First-principles data

With PBEsol on r2SCAN geometries, we obtain for the recoil ejection of Hf from the surface of hydroxylated monoclinic HfO2(001), with 7.6 bridging OH per nm², then modified (OH replaced by F: 0.9 per nm²) (kick along the outward normal to the Hf atom, which has 5 Hf-O and 1 Hf-F bonds to the surface and lies 1.75 Å below the highest atom, 1.06 nm² cell at 0 K) (remark: not checked against measurements) an energy to remove a neutral Hf atom to infinity without relaxation of 24.94 eV.